Task: estimate the hybrid DFT (HSE06) result for Cd3SSeTe in Cm.
Answer: electron effective mass m* 0.12 m_e

Task: estimate the DFT (LDA) result for ordered Cd0.25Hg0.5Zn0.25Te in P-4m2.
Answer: volume 32.1 Å3/atom

Task: estimate the LDA+SOC result for Al6PAs4Sb in P3m1 (on the lattice of Ga6PAs4Sb).
Answer: calculated E_gap 0.26 eV

Q: What does DFT (r2SCAN) give for PbCd2SeTe2 in Cm (-0.75% uniaxial strain along [010]) (remark: without LO-TO splitting)?
A: The highest phonon wavenumber at q = 0 (without LO–TO splitting) is 181 1/cm.

Task: estimate the PET-MAD-S 1.6 (machine-learned potential) result for HfRu2As2 in I4/mmm.
Answer: C44 12.85 GPa and Poisson's ratio (Voigt–Reuss–Hill average) 0.402

Task: estimate the DFT-PBEsol result for Ag2GaBO4 in I-4 (+0.75% biaxial strain in the (001) plane) (remark: without LO-TO splitting).
Answer: highest phonon wavenumber at q = 0 (without LO–TO splitting) 853 1/cm

Q: What does MACE-MPA-0 (machine-learned potential) give for YZnPO in P4/nmm?
A: The E_form is -1.88 eV atom⁻¹.

Task: estimate the hybrid DFT (HSE06) result for B20 MnSi.
Answer: calculated E_gap 0.00 eV
In experiments on it, the band gap is 0 eV (a metal, no gap).

Task: estimate the DFT (r2SCAN) result for LiTlMoF6 in P312.
Answer: lowest optical phonon frequency at Γ (imaginary shown as negative) -1148 1/cm

Q: What does rVV10 give for LaClBrI in R3m (remark: without LO-TO splitting)?
A: The highest phonon wavenumber at q = 0 (without LO–TO splitting) is 265 1/cm.

Q: What does DFT (r2SCAN) give for Ti4Ga3Hg in I4/mmm (on the lattice of Ti4Cu3Hg) (remark: without LO-TO splitting)?
A: The highest phonon wavenumber at q = 0 (without LO–TO splitting) is 345 1/cm.

Q: What does DFT (r2SCAN) give for Mg2Si2Bi3Sb in C2?
A: The electron effective mass m* is 0.03 m_e.